DFT results

According to r2SCAN with HSE06 band edges, a N-site vacancy in rhombohedral Ag3NO3Se (space group R3c) (equilibrated with the crystal's decomposition phases) (remark: Its formation energy is below zero at every Fermi level, so either the crystal takes up this defect in bulk, or a competing phase that would limit it isn't listed) has a midgap formation energy of -0.95 eV.

According to r2SCAN with HSE06 band edges, an As dopant on a P site in triclinic P3Ru (space group P-1) (Wyckoff 2i, x = 0.33, y = 0.08, z = 0.32, growth conditions giving the defect its lowest formation energy) has a midgap formation energy of 0.05 eV.